Simulation summary

SrPt2GeAl [I-4m2]; DFT (PBEsol); resistivity at 300 K: 17 μΩ cm
hexagonal Sn2Te [No. 194]; r2SCAN+SOC; density of states within about 0.2 eV of the Fermi level: 0.427 states/eV per atom
tetragonal La2RuAgC [No. 123]; SevenNet-0 (machine-learned potential); shear modulus (Hill average): 16.60 GPa; Young's modulus (Hill average): 46.64 GPa; elastic constant C11: 110.3 GPa; elastic constant C12: 51.77 GPa; elastic constant C13: 55.06 GPa; elastic constant C33: 233.6 GPa
tetragonal K5AgO2S [No. 123]; PBEsol+D3; calculated smallest direct gap: 1.765 eV
hexagonal ordered Rb0.5Cs0.5ScSe2 [No. 187], lattice fixed to that of RbCsSc2S4; GW (G₀W₀@PBEsol); calculated smallest direct gap: 3.334 eV
monoclinic Sr4YSc7O16 [No. 6]; SevenNet-l3i5 (machine-learned potential); energy of mixing from SrY2O4 and SrSc2O4 in the Pnma structure: 9.923 meV/atom
monoclinic PbSnO3 [No. 12]; r2SCAN+rVV10 (remark: without LO-TO splitting); highest zone-center phonon frequency: 641 cm⁻¹
Ca4ClF3At4 [I-42m]; rVV10 (remark: doubtful: the cell and its end members may not have kept one structure); energy of mixing from CaFAt and CaClAt in the P4/nmm structure: 46.94 meV/atom
monoclinic AgZrPO5 [No. 15]; DFT (PBEsol); formation energy: -2.3 eV per atom
tetragonal LaTiAu2Zn [No. 119]; hybrid DFT (HSE06); density of states within about 0.2 eV of the Fermi level: 0.672 states/eV per atom
tetragonal SrWS4 [No. 88]; MACE-MPA-0 (machine-learned potential) (remark: without LO-TO splitting); highest zone-center phonon frequency: 449 cm⁻¹
monoclinic SrGeNb2O8 [No. 12]; CHGNet 0.3.0 (machine-learned potential); bulk modulus: 46 GPa